First-principles data

Crystal, Symmetry, System, Theory, Fraction of the scattering of heat-carrying phonons arising from four-phonon (4ph) processes in an HSE06 Boltzmann transport calculation at 300 K [%], "MFP below which phonons contribute 50% of κ_lat at 300 K (HSE06, BTE) [nm]"
cubic Mg3NiO4, Pm-3m, "temperature: 300, grain: 20", HSE06, 5.9, 204.0
trigonal CeHfO6Sb, P312, temperature: 300, HSE06, 4.2, 39.3
tetragonal MgNiO2, P4/mmm, temperature: 300, HSE06, 7.4, 296.1
cubic Ba2IrMgO6, Fm-3m, temperature: 300, HSE06, 8.6, 47.5